Within Boltzmann equation in PET-MAD, on a structure that the potential relaxed and DFT didn't, LiZnGeO<sub>2</sub>N [C222] (temperature: 300) is found to have a mean LTC at 300 K (phonon Boltzmann equation, machine-learned force field) of 24.71 W m-1 K-1, a highest principal lattice thermal conductivity at 300 K from the Peierls–Boltzmann equation with a machine-learned force field of 32.38 W m-1 K-1, a Boltzmann-transport lattice thermal conductivity κ<sub>l</sub> along the poorest-conducting direction at 300 K from a machine-learned force field of 10.85 W m-1 K-1, an anisotropy factor κ<sub>lat</sub>(max)/κ<sub>lat</sub>(min) at T = 300 K from the BTE with MLIP force constants of 2.98, a MLIP-BTE average κ<sub>lat</sub> at 300 K with no isotope scattering of 26.62 W m-1 K-1 and an average phonon broadening relative to mode frequency at 300 K from the BTE with a machine-learning force field of 0.67 %. Al<sub>2</sub>Ti<sub>5</sub>N<sub>8</sub>H<sub>2</sub> [P-3m1] was studied in r²SCAN, where its magnetic moment per atom equals 0.00 μB/atom.